anatase (titanium dioxide), Y_Ti-N_O, charge +1, spin 1/2, about Cs symmetry, nucleus: Ti with 5 O at 1.79 to 2.03 Å and 1 N at 2.13 Å, 2.13 Å from the atom with the most spin by HSE06 => isotropic ⁴⁷Ti hyperfine coupling a 2.10 MHz, axial ⁴⁷Ti hyperfine coupling b (A∥ = a + 2b) 0.23 MHz, quadrupole coupling eQVzz/h of ⁴⁷Ti 32.5 MHz, field-gradient asymmetry η 0.41, net spin on the atom (in its Voronoi cell) -0.007 electrons, net s spin on the atom (in its PAW sphere) -0.001 electrons